Formula & Symmetry & Case & Theory & Remark & Result & experiment \\
\hline
InAl$_{3}$As$_{2}$Sb$_{2}$ & #160 & at 1.5 GPa & r2SCAN & - & minimum optical phonon frequency ω$_{min}$ at the Γ point (imaginary modes negative) 41.49 cm^-1 & - \\
Ca$_{2}$ZnNi$_{2}$ & #71 & - & HSEsol & without LO-TO splitting & highest phonon wavenumber at q = 0 (without LO–TO splitting) 216 cm^-1 & - \\
Li2CS3 & P21/m & - & r²SCAN+D3(BJ) & - & theoretical direct band gap 1.785 eV & - \\
Cu2Sb-type MnAlGe & #129 & (110) in-plane biaxial strain of +2% & HSE12 & - & total magnetic moment per atom 1.3 μB per atom & unstrained MnAlGe (Cu2Sb type, P4/nmm): saturation moment per atom = 0.567 μB (spontaneous moment) \\